First-principles data

Ca2Pd2In3, (110)-oriented film, film thickness ~8 Å, plane indexed on the ordered lattice by HSE06 => work function 3.16 eV